| Crystal | Functional | Remark | Barrier height ΦBn [eV] | Barrier height ΦBp [eV] |
|---|---|---|---|---|
| LaPt2(111) (Fd-3m) deposited on Li2O(111) (Fm-3m) | r2SCAN+rVV10 with HSE06 band edges | this method failed a lab check: a barrier's change between two metals on one substrate | 1.52 | 5.15 |